DFT results

## C15 ScIr2 (Fd-3m)
DFT (LDA) results
density of states within about 0.4 eV of the Fermi level: 0.792 states/eV per atom

## rutile GeO2 (P42/mnm), (100) surface, 15.6 Å film
HSE06@PBE results
ionization energy: 9.6 eV

## (010)-oriented VMo2GeSi5 surface (Cm), 4.5 Å film
DFT (PBEsol) results
surface energy: 2.2 J/m2

## Y2TaNbO8 (C2), N substituting for O (site 1 of 4), 1 in 16
DFT (PBEsol) results
substitution energy: 5.3 eV